r2SCAN+D4 predicts that marcasite iron ditelluride has a formation energy per atom of -0.10 eV atom⁻¹. Experiment gives it a formation enthalpy of -17.2 kcal/mol (298 K). PBE+U gives pseudo-hollandite TlCr₅Se₈ a net spin moment of 1.07 μB per atom.